A neutral Sn antisite on the Pt site (5-fold site) in Ba2Pt3AgSn4 (P-4m2) (30-atom cell, chemical potentials of the pure elements) was studied in PET-OMat-S (machine-learned potential), where its formation enthalpy equals 0.89 eV.
Within DFT (r2SCAN), a neutral Bi vacancy in Y4BiAsTe2 (P2/m) (32-atom cell, from the pure elements) is found to have a formation enthalpy of 3.09 eV.